First-principles data

Crystal & Space group & Method & v$_t$ (polycrystal) [km s⁻¹] & θ$_D$ from the mean sound velocity [K] \\
\hline
Pb4Se5S3 & Cm & LDA & 1.383 & 156.0 \\
NbTaSn$_2$O$_7$ & Cm & SevenNet-l3i5 (machine-learned potential) & 2.313 & 317.7 \\